Simulation summary

Cd2SSe in P63mc, (10-10) surface, 3.7 Å film / r2SCAN / calculated band gap 2.07 eV
rhombohedral MgGeN₂ (magnesium germanium nitride) in R3m, (112̄0)-oriented surface, 4.8 Å thin film / r2SCAN / nearest-neighbor distance averaged over all atoms 1.835 Å / film thickness t from the outermost nuclear positions 3.534 Å / minimum distance between any two atoms 1.725 Å
trigonal indium gallium aluminum nitride (InGa₃Al₂N₆) in P3m1, neutral N-site vacancy (V(N)) (site 4 of 6), 36-atom simulation cell / PBE / mean radial shift ⟨Δr⟩ of the defect's first neighbours (negative if inward) -0.033 Å / largest atomic shift in the host crystal 0.056 Å
tetragonal gallium aluminum phosphide (Ga₂AlP₃) in I4̄m2, (100)-oriented surface, 3.9 Å thin film / PBE / ionization potential (IP) 5.74 eV
Nb3S4 in P63/m, neutral Nb vacancy, 28-atom cell / r2SCAN / mean radial shift ⟨Δr⟩ of the defect's first neighbours (negative if inward) -0.017 Å / largest atomic shift in the host crystal 0.143 Å
tetragonal ordered Al₀.₅Ga₀.₅N in P4/mmm / r2SCAN / enthalpy of mixing ΔH_mix from the Fm3̄m end members AlN and GaN 41.08 meV atom⁻¹
B1 calcium monotelluride / LDA / polycrystalline longitudinal sound velocity 4.241 km s⁻¹ / shear sound speed (polycrystalline) 2.469 km s⁻¹ / Debye temperature from elastic wave velocities 261.7 K
Hf₂SnS₃Se₃, Te incorporated on the Se sublattice (Te(Se)) (site 3 of 3) in a sheet, site fraction 1/9 / PBE / conduction band minimum below the vacuum level 5.51 eV
hafnium germanide (Hf₂Ge), (101) thin film, thickness ~8 Å, Zn replacing the outermost Hf atoms / PBEsol / nearest-neighbor distance averaged over all atoms 2.678 Å / vertical distance between the top and bottom atoms 6.457 Å / nearest-neighbour distance from a substitution site to the rest of the slab 2.575 Å
monoclinic Cd₄Mg₄Se₃Te₅ in Pm / r2SCAN / ΔE_f -0.91 eV/atom
monoclinic PtSSe in P2₁/m, 2D sheet, layer number N = 1 / PBE+D3(BJ) / ionization potential (IP) 5.88 eV
triclinic Ba₂NaAgCu₂O₄ in P1̄ / HSEsol / calculated largest energy gap near the Fermi level 2.989 eV / calculated energy separation between the highest filled and lowest empty states 2.989 eV